[GGA-PBEsol] Ba5Zn4Ga(110) [P4/mmm], 8.5 Å film (remark: doubtful): average DOS within approximately ±0.2 eV of the Fermi level = 0.863 states/eV per atom
[r2SCAN+SOC] ScGeTe(100) [P4/nmm], 13.4 Å film: average DOS within approximately ±0.2 eV of the Fermi level = 0.523 states/eV per atom